Relaxed structures from a DFT study of N on O's site near the interface of amorphous Al2O3 on amorphous InGaZn4O7

They can include metastable forms and reference structures, such as a clean host or a free molecule. Learned potentials proposed many of the starting structures, and made any amorphous part.

A periodic cell (Al104Ga22In22NO309Zn88, net moment 1 μB), relaxed in HSE06:
546
Lattice="11 11 0 -11 11 0 0 0 25.5228" pbc="T T T"
Zn 3.575 4.392 0.038
Al 3.623 12.347 0.045
Al -7.373 12.353 0.023
Zn 3.58 15.401 0.036
Zn 0.561 1.341 0.183
O -2.436 7.757 0.163
Zn 0.557 12.338 0.184
O -5.479 14.878 0.162
O 5.528 14.897 0.164
O -2.437 18.767 0.172
Al -0.309 4.591 0.326
Zn 2.244 6.975 0.349
Al -0.299 15.587 0.335
Zn -0.48 7.908 0.414
Zn -5.905 8.639 0.364
Zn 5.092 8.637 0.371
Zn 2.24 17.986 0.377
Zn -0.479 18.912 0.409
Ga -4.347 11.498 0.492
Ga 6.648 11.507 0.499
O -3.991 9.729 0.563
O 7.007 9.739 0.573
In -3.424 5.826 0.655
In -3.421 16.828 0.667
O -7.791 8.849 0.773
O 3.202 8.839 0.764
O 2.999 5.617 1.415
O -4.984 7.202 1.413
O 6.016 7.204 1.423
Zn -2.379 13.297 1.413
Zn 8.626 13.301 1.415
O 3.003 16.614 1.423
O -7.041 12.865 1.683
O 3.963 12.865 1.699
O -0.565 1.555 1.821
O -0.564 12.553 1.825
O -3.229 3.985 2.052
O -0.132 4.482 2.108
O 0.866 7.604 2.079
In -3.251 8.454 2.101
In 7.748 8.452 2.108
O -4.124 12.361 2.096
O 6.875 12.368 2.105
O -3.229 14.984 2.058
O -0.122 15.477 2.117
O 0.879 18.601 2.082
In -5.282 14.191 2.261
In 5.722 14.199 2.26
Zn 4.463 6.521 2.376
Zn 4.469 17.525 2.373
O -2.335 6.592 2.546
Zn 1.363 5.704 2.557
Zn -8.633 8.906 2.613
Zn 2.359 8.903 2.602
Zn 1.372 16.7 2.571
O -2.328 17.59 2.553
Zn -0.278 10.897 2.806
Zn 10.715 10.894 2.792
O -1.468 9.362 2.946
O -1.467 20.354 2.942
O -9.325 10.687 3.023
O 1.681 10.685 3.036
Ga -7.95 11.96 3.031
Ga 3.055 11.958 3.049
Zn 0.332 2.797 3.147
Zn 0.339 13.79 3.152
O 4.86 4.867 3.302
O 4.878 15.877 3.304
Zn -0.518 7.689 3.519
Zn -0.518 18.68 3.511
In -2.069 4.826 3.631
O -7.206 7.908 3.616
O 3.789 7.915 3.608
O -4.046 9.574 3.63
O 6.953 9.576 3.632
In -2.061 15.818 3.635
O 2.176 2.449 3.779
O -6.601 11.014 3.821
O 4.408 11.008 3.831
Zn -4.692 11.639 3.843
Zn 6.312 11.639 3.847
O 2.18 13.446 3.797
O 1.946 5.465 4.433
Zn -5.718 8.94 4.432
Zn 5.276 8.944 4.431
O -5.439 13.534 4.351
O 5.531 13.54 4.361
O 1.963 16.454 4.443
In 3.419 3.86 4.636
Ga -2.364 9.998 4.592
Ga 8.634 9.994 4.592
In 3.449 14.855 4.625
O -0.803 3.396 4.673
O -0.791 14.389 4.682
Zn -5.252 5.723 4.836
O 0.91 8.37 4.845
O 10.257 11.149 4.776
O -0.731 11.15 4.789
Zn -5.25 16.7 4.827
O 0.915 19.36 4.84
O -1.053 6.304 5.017
O -1.036 17.292 5.02
Zn 2.597 7.313 5.059
Zn 2.607 18.308 5.072
Zn -10.013 10.301 5.202
Zn 1.003 10.31 5.227
O -3.43 5.011 5.272
O -3.335 11.414 5.349
O -3.423 16.009 5.274
O 7.662 11.411 5.355
O 6.333 7.357 5.545
O -4.66 7.369 5.562
In 0.372 4.833 5.726
Zn -6.761 11.476 5.704
Zn 4.267 11.485 5.71
In 0.389 15.819 5.729
O -2.086 8.623 5.789
O -2.093 19.609 5.778
Ga -2.886 6.851 5.902
Zn -1.59 12.535 5.933
Zn 9.4 12.54 5.924
Ga -2.895 17.843 5.902
O -6.361 15.62 6.077
O 4.637 15.639 6.085
O -5.947 9.741 6.182
O 5.065 9.736 6.196
O -8.611 11.215 6.178
O 2.418 11.237 6.191
In -4.557 14.201 6.181
In 6.438 14.223 6.183
O 1.788 3.583 6.643
In -0.263 7.935 6.582
In -0.267 18.905 6.567
O 1.807 14.59 6.68
O 3.238 7.724 6.827
O 3.228 18.723 6.848
Zn -4.398 10.809 6.891
Zn 6.618 10.797 6.908
Zn 1.497 1.65 7.01
O -5.65 12.453 7.003
O 5.372 12.456 7.017
Zn 1.523 12.67 7.013
O 8.174 13.46 7.141
Zn -5.688 8.143 7.236
Zn 5.31 8.11 7.208
O -2.821 13.441 7.151
O 0.544 6.163 7.411
O 0.76 9.479 7.434
Zn -8.246 9.593 7.429
Zn 2.803 9.592 7.426
O 0.549 17.14 7.422
O 0.713 20.459 7.44
O -0.327 1.464 7.571
O -0.292 12.478 7.587
O -2.289 6.878 7.721
O -2.281 17.872 7.72
Zn 4.685 5.104 7.962
Zn 4.68 16.127 7.969
Zn 2.32 6.783 8.215
O -4.741 15.034 8.184
O 6.243 15.04 8.197
Zn 2.313 17.785 8.236
O -4.289 9.633 8.417
O 6.75 9.65 8.449
Zn -1.298 2.851 8.548
Ga 1.971 3.818 8.503
O 5.594 6.748 8.52
O -5.408 6.763 8.541
Zn -1.315 13.839 8.549
Ga 1.971 14.835 8.532
Zn 0.063 10.831 8.611
Zn -6.773 12.178 8.571
Zn 4.245 12.18 8.573
Zn -0.013 21.809 8.599
Zn -3.695 5.608 8.839
O -8.48 13.081 8.816
Zn -4.019 13.369 8.834
Zn 6.998 13.366 8.804
O -7.198 10.296 8.92
O 3.836 10.303 8.927
O 2.568 13.122 8.891
Zn -3.696 16.597 8.866
Zn -0.764 16.7 8.95
Zn -0.746 5.713 8.962
O 3.101 5.12 9.068
In -2.744 8.485 9.088
In 8.307 8.492 9.096
O 3.115 16.121 9.121
O -2.204 4.456 9.349
O 0.403 3.993 9.417
O 0.407 14.994 9.447
O -2.202 15.438 9.39
O -1.498 10.062 9.592
O 9.47 10.104 9.688
O 2.392 7.718 9.847
O -5.323 12.359 9.926
O 5.683 12.412 9.937
O 2.329 18.711 9.868
Zn -5.327 10.234 10.084
Zn 5.7 10.235 10.098
O -2.424 12.993 10.069
O 8.561 13.031 10.087
O -9.881 10.937 10.19
O 1.165 10.953 10.241
O -0.498 7.104 10.283
O -0.572 18.103 10.265
O -3.462 7.062 10.402
Zn -5.476 7.273 10.408
Zn 5.495 7.272 10.375
O -3.486 18.085 10.386
In -8.192 9.59 10.676
In 2.847 9.601 10.688
Ga -2.446 11.294 10.732
Ga 8.55 11.355 10.824
In -8.91 12.666 10.909
In 2.164 12.677 10.952
Ga -2.569 3.671 11.117
Ga 1.152 7.206 11.069
Ga 1.059 18.24 11.071
Zn 3.475 5.05 11.207
O -6.264 8.844 11.226
O 4.762 8.84 11.245
Zn -0.255 9.753 11.243
Ga -2.569 14.635 11.155
Zn 3.468 16.111 11.228
O -3.79 10.273 11.306
O -7.356 14.138 11.284
O -4.397 14.847 11.311
Zn 0.406 4.378 11.389
O 7.154 10.397 11.397
Ga -5.633 13.435 11.403
Ga 5.407 13.481 11.395
O 6.614 14.893 11.372
Zn 0.391 15.395 11.388
Zn -0.224 20.959 11.363
O 3.7 14.183 11.508
Zn -2.008 6.933 11.71
Zn -2.064 17.958 11.699
O -1.397 4.93 11.848
O 3.476 11.311 11.822
O 4.92 6.132 11.91
O -7.75 11.243 11.886
O -1.396 15.941 11.897
O -6.064 6.147 11.958
O 1.224 8.776 12.019
O 1.148 19.786 12.045
O 0.714 2.629 12.141
O 1.735 5.723 12.065
O -1.183 11.23 12.06
O 1.692 16.76 12.073
O 9.779 11.388 12.176
O 0.754 13.645 12.19
O -1.58 8.606 12.639
O -1.626 19.607 12.685
Zn -4.526 5.312 12.786
O -2.401 13.539 12.81
Zn -4.634 16.21 12.77
O -2.518 2.636 12.904
Ga -0.75 12.738 12.904
Zn 4.748 7.836 12.981
Zn -6.263 7.886 12.98
Zn -3.221 9.606 13.036
Zn 7.734 9.581 13.046
Ga -0.802 1.942 13.107
O -5.637 12.642 13.062
O 5.628 12.642 13.135
Al -7.015 11.53 13.429
Al 4.131 11.534 13.413
O -2.997 6.23 13.627
O -3.081 17.258 13.613
Zn 0.047 8.58 13.672
Zn 0.001 19.604 13.705
Zn -1.312 5.31 13.803
Zn -1.299 16.498 13.78
O 3.02 7.545 13.881
O 3.006 18.55 13.882
Al 2.068 6.043 14.025
Al 2.03 17.089 14.041
Zn 1.595 2.722 14.133
O -4.656 8.339 14.087
O 6.317 8.339 14.142
Ga 7.123 13.428 14.117
Zn 4.309 14.259 14.085
O 2.865 4.411 14.223
O 0.274 6.685 14.237
Zn 1.59 13.639 14.18
Zn -6.526 14.055 14.175
O 2.677 15.415 14.24
O -6.776 9.982 14.349
O 4.231 10.004 14.341
O 3.196 12.651 14.296
O 6.177 15.066 14.341
O 0.233 17.655 14.287
O -0.378 3.796 14.387
O -7.887 12.598 14.446
N -4.512 15.176 14.433
O 0.166 1.285 14.455
O 0.085 12.383 14.455
Ga -2.938 14.104 14.515
O -3.731 10.607 14.647
O 7.211 10.643 14.631
O 1.246 9.707 14.779
O -1.205 14.865 14.759
O 1.233 20.636 14.839
Al 2.85 8.949 14.928
Al -3.441 7.332 14.969
Al -8.14 8.935 14.956
Al -3.448 18.332 15.001
Al -5.193 9.789 15.243
Al 5.781 9.774 15.276
Al 0.355 11.053 15.532
Al -10.614 11.025 15.568
O 7.799 12.899 15.772
O -1.946 18.857 15.833
O -1.988 7.848 15.855
O -3.041 12.909 15.923
O 1.877 5.99 15.973
O -1.26 10.436 15.973
O 9.726 10.452 15.984
Al -2.86 11.192 16.014
Al 8.131 11.193 15.994
O 4.335 16.687 16.001
O 1.858 17.047 16.004
Al -0.194 3.798 16.106
Al 3.026 4.448 16.121
O 4.401 5.715 16.053
Al 0.254 6.704 16.051
O -6.299 14.264 16.149
Al 2.955 15.452 16.15
Al -5.034 15.837 16.147
Al 5.899 15.794 16.052
Al 0.236 17.752 16.127
O -4.214 6.391 16.215
O 1.403 14.321 16.228
O 4.563 14.251 16.156
O 1.537 3.286 16.262
Al -0.32 14.871 16.26
O -4.13 17.423 16.325
O -0.855 5.444 16.598
O -7.822 8.422 16.601
O 3.172 8.447 16.574
O -5.625 11.18 16.562
O 5.321 11.182 16.567
O -4.68 8.895 16.699
O 6.349 8.92 16.729
O -0.811 16.523 16.817
O -3.585 4.181 16.962
O 0.355 8.197 17.037
Al -1.254 8.966 16.96
O 0.941 11.598 17.007
Al -1.264 19.989 16.975
O -10.056 11.551 17.067
Al -6.103 12.787 17.115
Al 4.833 12.8 17.12
O -3.532 15.19 17.09
O 0.349 19.248 17.086
O -1.133 2.908 17.23
Al 3.535 6.488 17.427
O -1.105 13.913 17.41
Al 3.496 17.505 17.396
Al 1.663 2.015 17.508
Al -2.418 5.376 17.538
Al 1.597 13.058 17.534
Al 7.977 13.563 17.513
Al -2.999 13.55 17.645
O 7.734 11.017 17.735
Al -2.408 16.409 17.679
Al -4.589 7.45 17.779
Al 6.439 7.493 17.848
Al 1.933 8.663 17.823
O -3.25 10.976 17.763
O 3.115 4.718 17.928
O -7.669 12.56 17.936
O 3.27 12.572 17.94
O 3.044 15.727 17.929
Al 1.94 19.68 17.853
Al -4.913 10.229 17.978
Al 6.076 10.269 17.985
O -4.811 13.355 18.245
O 6.172 13.366 18.197
O -5.986 6.547 18.424
O 5.033 6.592 18.474
O -3.218 6.596 18.552
O 2.425 7.201 18.616
O 2.416 18.206 18.631
O -1.476 9.428 18.67
O -3.224 17.628 18.668
O -1.526 20.429 18.682
O 2.202 10.055 18.828
O 1.118 2.943 18.91
O -8.759 10.06 18.856
O 1.115 13.954 18.968
Al -0.781 3.079 19.084
O -1.819 4.581 19.094
O -5.021 8.809 19.081
O 6 8.856 19.107
O 8.808 12.906 19.064
Al 8.94 11.146 19.237
Al 3.313 11.365 19.238
O -2.212 12.886 19.182
Al -0.796 14.079 19.206
O -1.836 15.582 19.226
O -5.899 11.132 19.327
Al -2.058 11.119 19.259
O 5.076 11.16 19.319
Al -7.654 11.372 19.257
Al 2.52 4.176 19.471
Al 2.516 15.195 19.501
Al 5.749 14.11 19.719
Al -5.261 14.106 19.755
O -4.543 4.703 20.053
O 1.157 5.288 20.064
Al -2.816 5.631 20.14
Al -5.808 5.94 20.072
Al 5.199 5.944 20.104
Al -0.976 8.502 20.066
O -7.057 14.107 20.119
O 3.956 14.119 20.11
O -4.556 15.697 20.103
O 1.141 16.302 20.088
Al -0.99 19.515 20.083
O 0.749 8.406 20.154
Al -2.831 16.649 20.239
O 0.739 19.432 20.15
Al 2.046 6.955 20.331
O -0.313 11.251 20.274
O 10.678 11.258 20.262
Al 2.03 17.968 20.34
Al 1.188 10.145 20.424
Al -9.809 10.165 20.424
O -1.668 7.003 20.458
O -1.634 18.002 20.518
O 3.578 5.587 20.644
Al -5.956 8.648 20.572
Al 5.055 8.65 20.585
O -3.243 10.78 20.573
O 7.76 10.828 20.562
O 3.574 16.582 20.638
O -8.545 11.444 20.797
O 2.453 11.42 20.789
Al 6.103 11.354 20.849
O -0.449 3.029 20.924
Al -4.888 11.342 20.86
O -7.682 8.334 20.982
O 3.327 8.336 20.977
O -0.439 14.021 21.006
O 5.918 13.077 21.143
O -5.146 7.159 21.189
O 5.871 7.169 21.209
O -5.104 13.061 21.167
Al 0.587 4.356 21.416
Al 0.585 15.378 21.448
O -1.463 9.186 21.647
Al -0.249 1.434 21.664
O -5.704 9.992 21.662
O 5.306 10.001 21.662
Al -0.234 12.404 21.697
O -1.474 20.207 21.661
Al 4.275 13.637 21.846
Al -6.755 13.635 21.863
O 2.202 3.76 22.048
O -2.619 5.552 22.015
O 1.844 6.639 22.134
O 2.197 14.766 22.054
O -2.643 16.581 22.081
O 1.84 17.644 22.145
Al -1.969 7.299 22.182
Al -2.589 10.476 22.236
Al 8.409 10.504 22.232
Al -1.958 18.321 22.226
O -10.047 10.093 22.363
O 0.955 10.082 22.36
Al 3.29 5.338 22.51
O -1.755 12.115 22.534
O 9.241 12.143 22.524
Al 3.291 16.338 22.511
Al -8.65 11.33 22.588
Al 2.366 11.32 22.579
Al 2.986 8.068 22.744
Al -8.013 8.069 22.751
O -7.043 12.154 22.792
O 3.973 12.154 22.766
O -6.28 15.085 22.825
O 4.723 15.084 22.82
O 1.066 1.629 22.932
O -0.204 4.809 22.952
O -3.363 7.94 22.996
O 7.636 7.955 23.024
O -4.154 11.318 23.002
O 6.847 11.331 23.005
O 1.09 12.61 22.952
O -0.215 15.843 22.971
Al -5.019 7.218 23.076
Al 5.983 7.225 23.099
O -6.781 6.825 23.162
O 4.219 6.83 23.165
Al -2.038 4.591 23.333
O -0.559 7.487 23.265
O -0.55 18.519 23.299
Al -0.375 9.303 23.363
Al -5.927 10.566 23.384
Al 5.077 10.576 23.385
O -3.431 14.383 23.404
O 7.563 14.387 23.397
Al -2.034 15.591 23.361
Al -0.376 20.334 23.376
O -7.737 9.845 23.482
O 3.264 9.853 23.48
Al -3.093 12.659 23.545
Al 7.906 12.669 23.55
Al 0.826 6.356 23.644
Al 0.831 17.367 23.661
Al 1.644 3.275 23.77
Al 1.665 14.264 23.777
O -2.027 9.936 23.895
O 8.972 9.966 23.902
Al -4.949 15.22 24.005
Al 6.051 15.223 24
O 2.281 5.097 24.084
O -5.24 8.864 24.083
O 5.754 8.877 24.092
O 2.287 16.093 24.09
O -4.453 5.884 24.206
O 1.941 7.875 24.206
O -4.465 16.884 24.23
O 1.949 18.872 24.223
Al -3.298 8.886 24.546
Al 7.706 8.908 24.56
O -7.988 13.744 24.761
O 3.029 13.738 24.769
Al -8.87 9.577 25
Al 2.123 9.575 24.995
O 0.392 3.168 25.093
O -1.919 4.75 25.113
O 0.304 9.539 25.073
O -5.946 11.409 25.079
O 5.051 11.418 25.082
O 0.4 14.167 25.09
O -1.916 15.743 25.137
O 0.31 20.551 25.083
O -2.974 12.473 25.267
O 8.017 12.485 25.272
O 0.349 6.155 25.41
O 0.352 17.155 25.423
O -8.817 11.328 25.484
O 2.18 11.32 25.506
